Computed values

Zr₂GeSi₃O₁₂ in #3; PBEsol; average volume per atom 15.0 Å3/atom
La₃Si₂ in #127; PBE; average volume per atom 28.2 Å3/atom